| crystal | space group | case | functional | DOS near EF (about ±0.2 eV) [states/eV per atom] | mean Fermi speed [10⁵ m/s] | energy relative to the unstrained structure [meV atom⁻¹] | uniaxial stress (tension positive) [GPa] |
|---|---|---|---|---|---|---|---|
| CaCuO2 | P4/mmm | -0.75% uniaxial strain along [110] | DFT-PBEsol | 0.174 | 6.746 | 0.636 | -2.386 |